Compound	Symmetry	System	Method	Remark	Result
trigonal AuSnCu<sub>4</sub>Ag<sub>2</sub>	P3m1	superlattice with a 1 + 1 repeat	PBE+D3(BJ)+SOC	doubtful: it includes the strain energy of another functional's geometry	E<sub>form</sub> 0.18 eV atom⁻¹
tetragonal CdBaAsF	P4/nmm	-	DFT-PBE	-	E<sub>form</sub> -1.87 eV atom⁻¹
tetragonal CdMgSi<sub>2</sub>As<sub>2</sub>P<sub>2</sub>	P-4	superlattice with a 2 + 2 repeat	DFT-PBEsol	-	cell volume per atom 22.1 Å³ per atom
orthorhombic ZnCd<sub>2</sub>Pd	Pmm2	-	DFT-PBE	-	E<sub>form</sub> -0.21 eV atom⁻¹
HfSTe	-	nanosheet, two monolayers in the same orientation, sulfur above hafnium	PBE+D3(BJ)	-	interlayer binding energy of the bilayer 0.428 J m-2
cubic CoFeBeSi	F-43m	-	revPBE	doubtful	density of states within about 0.4 eV of the Fermi energy 0.529 states/eV per atom
orthorhombic SiGeS<sub>4</sub>	Pccm	superlattice with a 1 + 1 repeat	MACE-MPA-0+D3(BJ) (machine-learned potential)	-	cell volume per atom 24.6 Å³ per atom
rhombohedral CdZnC<sub>2</sub>O<sub>6</sub>	R-3	superlattice with a 1 + 1 repeat	SevenNet-l3i5+D3(BJ) (machine-learned potential)	-	cell volume per atom 10.6 Å³ per atom
BAlSbAs	Pm	3 + 3 superlattice	DFT-PBEsol	-	E<sub>form</sub> 0.21 eV atom⁻¹
MoSeTe	-	nanosheet, 180°-twisted bilayer, Se-on-Mo stacking	PET-MAD-S 1.6+D3(BJ) (machine-learned potential)	-	interlayer binding energy of the bilayer 0.439 J m-2
GdScO3	P3m1	3 + 3 superlattice	DFT-PBE	-	E<sub>form</sub> -3.36 eV atom⁻¹
trigonal InScN<sub>2</sub>	P3m1	superlattice with a 3 + 3 repeat	DFT-PBEsol	-	electron band mass 0.18 m_e
rhombohedral Pb<sub>2</sub>La<sub>3</sub>Ca<sub>3</sub>	R-3m	superlattice with a 2 + 2 repeat	DFT-r2SCAN	-	cell volume per atom 32.6 Å³ per atom
tetragonal SnCsBrICl	P4/mmm	superlattice with a 2 + 2 repeat	DFT-PBEsol	-	calculated density 4.121 g/cm³; average nearest-neighbor distance 3.108 Å; cell length a 5.878 Å; lattice parameter c 23.04 Å; I–neighbour distance averaged over the 2 closest atoms 2.947 Å; Cl–neighbour distance averaged over the 2 closest atoms 2.939 Å
BiSbSe<sub>3</sub>	-	nanosheet	MS2	doubtful	E<sub>vac</sub> − E<sub>VBM</sub> 5.72 eV
HfTiN	Pmn21	-	revPBE	-	calculated electronic band gap 0.00 eV
SnS<sub>2</sub>	-	nanosheet, bilayer, parallel stacking, S over S	PBE+D3(BJ)	-	interlayer binding energy of the bilayer 0.187 J m-2
InGaSTe	-	sheet, two layers, turned 180°, S over Te	PBE+D3(BJ)	doubtful	E<sub>vac</sub> − E<sub>VBM</sub> 4.57 eV
Li4ZnFeO4	P-3m1	2 + 2 superlattice	DFT-PBEsol	-	E<sub>form</sub> -1.59 eV atom⁻¹
ZrCl	-	nanosheet, double layer, interlayer rotation 180°, Cl–Cl eclipsed across the interface	PBE+D3(BJ)	-	interlayer binding energy of the bilayer 0.248 J m-2
monoclinic Sc<sub>4</sub>GaYN<sub>6</sub>	P2/m	superlattice with a 1 + 1 repeat	DFT-PBE	-	electron band mass 0.23 m_e
NbSe2	-	sheet	DFT-PBE	-	WF 5.48 eV
Cd2AsBr	-	two-dimensional structure, two layers, turned 180°, Cd over Br	PBE+D3(BJ)	-	calculated electronic band gap 0.00 eV
Al2Ga2P2AsSb	Cm	2 + 2 superlattice	PET-OMAD-S (machine-learned potential)	-	E<sub>form</sub> -0.33 eV atom⁻¹